{"compound": "Sr2Pt", "space_group": "R-3m", "system": "wavelength: 633, thickness: 10", "method": "PBEsol", "lowest of the three principal plasma energies [eV]": 2.60, "reflectivity at 633 nm [%]": 52, "−ε′/ε″ (633 nm)": 0.40, "CIE 1976 lightness (L*)": 71, "a* (CIE 1976 L*a*b*)": 12, "colour coordinate b*": 12}
{"compound": "GaCu2Ca2", "space_group": "Immm, orthorhombic", "method": "r²SCAN", "lowest of the three principal plasma energies [eV]": 2.70, "flat-surface solar absorptance [%]": 32, "−ε′/ε″ (532 nm)": 0.90, "reflectivity at 532 nm [%]": 65, "luminous transmittance in daylight (10 nm film) [%]": 39, "polarization contrast in reflectance at 532 nm [points]": 24}
{"compound": "Bi2ScLa3Sb3", "space_group": "P6_3/mcm, hexagonal", "system": "wavelength: 633, thickness: 10", "method": "r2SCAN+rVV10", "lowest of the three principal plasma energies [eV]": 2.34, "intermediate-to-maximum principal plasma frequency ratio": 0.42, "reflectivity at 633 nm [%]": 49, "−ε′/ε″ (633 nm)": 0.00, "CIE 1976 lightness (L*)": 76, "a* (CIE 1976 L*a*b*)": -1}
{"compound": "GaIrSi", "space_group": "F-43m, cubic", "system": "wavelength: 532, thickness: 10", "method": "PBEsol", "lowest of the three principal plasma energies [eV]": 7.54, "reflectivity at 532 nm [%]": 37, "−ε′/ε″ (532 nm)": 0.00, "CIE 1976 lightness (L*)": 71, "a* (CIE 1976 L*a*b*)": 18, "colour coordinate b*": -9}
{"compound": "Ba2CaHg", "space_group": "P4/mmm", "method": "r²SCAN", "lowest of the three principal plasma energies [eV]": 3.06, "flat-surface solar absorptance [%]": 38, "−ε′/ε″ (555 nm)": 1.09, "reflectivity at 555 nm [%]": 66, "luminous transmittance in daylight (10 nm film) [%]": 49, "polarization contrast in reflectance at 555 nm [points]": 5}
{"compound": "Sb5Te4", "space_group": "C2/m, monoclinic", "system": "wavelength: 633, thickness: 10", "method": "PBEsol", "lowest of the three principal plasma energies [eV]": 1.86, "intermediate-to-maximum principal plasma frequency ratio": 0.37, "reflectivity at 633 nm [%]": 79, "−ε′/ε″ (633 nm)": 0.91, "CIE 1976 lightness (L*)": 91, "a* (CIE 1976 L*a*b*)": 0.00}
{"compound": "Y2CaC6", "space_group": "C2/m, monoclinic", "method": "r²SCAN", "lowest of the three principal plasma energies [eV]": 3.36, "flat-surface solar absorptance [%]": 29, "−ε′/ε″ (532 nm)": 2.96, "reflectivity at 532 nm [%]": 67, "luminous transmittance in daylight (10 nm film) [%]": 88}
{"compound": "AlGa3HgMg5", "space_group": "R3m, rhombohedral", "system": "wavelength: 800, thickness: 10", "method": "PBE", "lowest of the three principal plasma energies [eV]": 8.51, "reflectivity at 800 nm [%]": 92, "−ε′/ε″ (800 nm)": 3.70, "CIE 1976 lightness (L*)": 89, "a* (CIE 1976 L*a*b*)": -1, "colour coordinate b*": -5}